| formula | system | functional | remark | result |
|---|---|---|---|---|
| free-standing (011) slab of polar orthorhombic (Pca21) Hf0.5Zr0.5O2 with 8 cation layers | polar axis c, Hf and Zr in alternate planes, with 1 × (O²⁻ added on the positive face and O²⁻ taken off on the negative face) per 37 Å² cell | PBEsol on r2SCAN+rVV10 geometries | not checked against measurements; includes the effect of the field from its faces' net charge; it may have no barrier to the lower form; rough, as the bare film leaves this phase; only metastable | energy of the modified slab minus that of the bare slab, per pair of charges added to the faces 1.850 eV |
| a free-standing (101) film of 6 cation layers cut from polar orthorhombic (Pmn21) HfO2 | indexed on a 3.4 × 5.1 × 3.8 Å cell, with 1 × (OH⁻ added on the positive face and H⁺ added on the negative face) per 26 Å² cell, faces named by its polarization as cut | r2SCAN on r2SCAN+rVV10 geometries | not checked against measurements; the film left that phase as it relaxed, and what it became depends on the search; rough, as the bare film leaves this phase | reaction energy relative to the bare film per pair of charges added to the surfaces, with uptake of H2O (negative if favorable) 0.151 eV |
| free-standing (111) slab of polar orthorhombic (Pca21) ZrO2 with 8 cation layers | polar axis along c, 4 H2O adsorbed on each surface per 46 Å² cell | one-shot HSE06 on r2SCAN+rVV10 orbitals and geometries | the same calculation in r2SCAN+rVV10 missed its lab check; includes the effect of the field from its faces' net charge | integral adsorption energy per H2O, starting from the uncovered film (negative for exothermic uptake) -0.963 eV |